[optB88-vdW] ZrSnS₄, two-dimensional crystal: ionization energy = 6.6 eV
[DFT-PBE] WMoSe4, sheet: ionization energy = 5.2 eV
[DFT-PBE] In₆TeS₅, two-dimensional crystal, uniaxial Δa/a0 = +0.75%, with a the shortest lattice vector (remark: doubtful): ionization energy = 6.3 eV
[optB88-vdW] Sn₃PbS₂Se₂, two-dimensional crystal, isotropic in-plane strain of -1.5% (remark: doubtful): ionization energy = 4.4 eV
[DFT-PBE] CdHgBr₄, two-dimensional crystal, in-plane uniaxial ε = +3.2%, ⊥ shortest lattice translation, other dimensions kept constant: ionization energy = 7.1 eV
[HSE06@PBE] GeSe, two-dimensional crystal, uniaxial Δa/a0 = +3%, with a the shortest lattice vector: ionization energy = 4.6 eV
[PBE+D3(BJ)] Sb₂SeTe₂, two-dimensional crystal, isotropic in-plane strain of -1.5% (remark: doubtful): ionization energy = 4.7 eV
[HSE03] W3Se5S, sheet (remark: doubtful): ionization energy = 5.6 eV